Calculated properties

## low-density non-crystalline InGaZnO4 (mass density 4.75 g/cm³), O atom (bonded to 2 Ga and 1 Zn; 2.82 Å from the defect) (the lower in coupling of 2 such) at an O vacancy (charge 0; the missing O was bonded to 1 In, 1 Ga and 1 Zn; nearest metals Ga at 1.5 Å, In at 1.9 Å, Zn at 2.2 Å, Ga at 3.3 Å and Ga at 3.4 Å)
r2SCAN meta-GGA results
remark: such values missed their lab check; a learned potential made the glass
quadrupole coupling C_Q of ¹⁷O: -4.13 MHz
field-gradient asymmetry η: 0.81